Calculations on niobium incorporated on the molybdenum sublattice (Nb_Mo) (site 2 of 2) in a sheet of WMo₂ReS₈ (16.7% Nb substitution) with GFN1-xTB (tight binding) yield an average DOS within approximately ±0.4 eV of the Fermi level of 0.150 states/eV per atom. With PBEsol, we obtain for gold incorporated on the silver sublattice (Au_Ag) (site 2 of 2) in silver(II,III) oxide (P2₁/c) (16.7% Au substitution) an average DOS within approximately ±0.4 eV of the Fermi level of 0.406 states/eV per atom. Calculations on a neutral N vacancy (site 1 of 2) in beta-Nb2N (P-31m) (27-atom cell) with PBEsol yield an average DOS within approximately ±0.4 eV of the Fermi level of 0.522 states/eV per atom. Calculations on Br substituting for S (next to 3 Ta) in TaWS2Se2 (P3m1) (1 in 8) with PBE+D3(BJ) yield an average DOS within approximately ±0.4 eV of the Fermi level of 0.255 states/eV per atom. Calculations on phosphorus incorporated on the carbon sublattice (P_C) in ordered Ta₀.₅Nb₀.₅C (P6̄m2) (25% P substitution) with WC yield an average DOS within approximately ±0.4 eV of the Fermi level of 0.457 states/eV per atom. With PBEsol, we obtain for molybdenum incorporated on the tungsten sublattice (Mo_W) in tetragonal tungsten disilicide (site fraction 1/9) an average DOS within approximately ±0.4 eV of the Fermi level of 0.137 states/eV per atom. With PBE, we obtain for SnSi5Ge5C (Pm) an average DOS within approximately ±0.4 eV of the Fermi level of 0.117 states/eV per atom. With r2SCAN+rVV10, we obtain for TaWMo₂S₈ (Pmm2) an average DOS within approximately ±0.4 eV of the Fermi level of 0.253 states/eV per atom. Calculations on Si substituting for P in SrCuP (P63/mmc) (1 in 8) with revPBE yield an average DOS within approximately ±0.4 eV of the Fermi level of 0.161 states/eV per atom. With PBE, we obtain for the (100) β-tin surface (I4₁/amd) (film thickness 11.9 Å) an average DOS within approximately ±0.4 eV of the Fermi level of 0.551 states/eV per atom. With PBE, we obtain for hexagonal Laves phase ScOs₂ an average DOS within approximately ±0.4 eV of the Fermi level of 0.924 states/eV per atom. With PBE, we obtain for phosphorus incorporated on the carbon sublattice (P_C) (next to 4 Hf and 2 Ta) in HfTa₂C₃ (I4/mmm) (site fraction 1/15) an average DOS within approximately ±0.4 eV of the Fermi level of 0.307 states/eV per atom. With PBEsol, we obtain for a neutral gallium-site vacancy (V_Ga) in InGaNAs (P3m1) (supercell size: 36 atoms) an average DOS within approximately ±0.4 eV of the Fermi level of 0.161 states/eV per atom. With revPBE, we obtain for ordered CdSe₀.₂₅S₀.₇₅ (Pm3̄m) (remark: doubtful) an average DOS within approximately ±0.4 eV of the Fermi level of 0.078 states/eV per atom. With AM05, we obtain for TcNi (P4/mmm) an average DOS within approximately ±0.4 eV of the Fermi level of 1.160 states/eV per atom, a Drude ħω_p (rms average over x, y and z) of 7.316 eV, a Drude ħω_p (ab-plane component) of 7.642 eV, a Drude plasma frequency for light polarized along c of 6.615 eV, an orientation-averaged ρλ product of 4.539 10⁻¹⁶ Ω m² and a basal-plane ρλ of 4.427 10⁻¹⁶ Ω m². Calculations on Hf substituting for Zr in rock-salt ZrN (Fm-3m) (1 in 16) with LDA yield an average DOS within approximately ±0.4 eV of the Fermi level of 0.303 states/eV per atom. With PBE, we obtain for copper incorporated on the nickel sublattice (Cu_Ni) in Ni₂AgSn (Fm3̄m) (site fraction 1/16) an average DOS within approximately ±0.4 eV of the Fermi level of 0.572 states/eV per atom. Calculations on nickel incorporated on the iron sublattice (Ni_Fe) in LaFeSi (P4/nmm) (site fraction 1/8) with PBEsol yield an average DOS within approximately ±0.4 eV of the Fermi level of 0.810 states/eV per atom. Calculations on ZrCuSiAs (P4/nmm) with PBEsol yield an average DOS within approximately ±0.4 eV of the Fermi level of 0.212 states/eV per atom. With PBE, we obtain for a neutral Ni vacancy in breithauptite (NiSb) (P63/mmc) (48-atom cell) an average DOS within approximately ±0.4 eV of the Fermi level of 0.604 states/eV per atom. With r2SCAN, we obtain for lanthanum incorporated on the strontium sublattice (La_Sr) in Sr₂TiRuO₆ (P4/mmm) (site fraction 1/8) an average DOS within approximately ±0.4 eV of the Fermi level of 0.337 states/eV per atom. Calculations on a neutral molybdenum antisite on the tungsten site (Mo_W) (next to 3 Ge and 7 Si) in W₂MoGeSi₅ (Cm) (supercell size: 27 atoms) with PBEsol yield an average DOS within approximately ±0.4 eV of the Fermi level of 0.146 states/eV per atom. With LDA, we obtain for arsenic incorporated on the sulfur sublattice (As_S) (site 3 of 6) in W₂SnS₆ (P3m1) (site fraction 1/24) an average DOS within approximately ±0.4 eV of the Fermi level of 0.154 states/eV per atom. With PBE, we obtain for Sc substituting for Ti in TiSi (Cmmm) (1 in 16) an average DOS within approximately ±0.4 eV of the Fermi level of 0.630 states/eV per atom.